First-principles data

DFT-HSE06 predicts that C on O's site next to Ti on Hf's site in monoclinic HfO2 in P21/c (charge -1, spin 1/2, on the O site with 4 Hf at a mean 2.20 Å, about C1 symmetry, nucleus: Hf with 6 O at 2.03 to 2.28 Å and 1 C at 2.25 Å, 2.25 Å from the atom with the most spin) (remark: this charge is never the stable one) has a ∫(ρ↑ − ρ↓) dV over the atom's Voronoi cell of 0.024 electrons, a s-projected spin magnetization within the atom's PAW sphere of 0.001 electrons, a site-projected net spin of p character (PAW sphere) of 0.002 electrons and a d-orbital spin population in the atom's PAW sphere of 0.014 electrons.
r2SCAN on HSE06 geometries predicts that a complex of a vanadium substitutional on Si and a F substitutional on C in 4H-CSi (4H polytype, charge +1, spin 3/2, on the hexagonal site of C and the quasi-cubic site of Si, about C1 symmetry, nucleus: Si with 4 C at 1.87 to 1.89 Å, 5.31 Å from the atom with the most spin) (remark: this charge is never the stable one; a state with opposed spins is lower; the ground state is unsure) has a ∫(ρ↑ − ρ↓) dV over the atom's Voronoi cell of 0.026 electrons.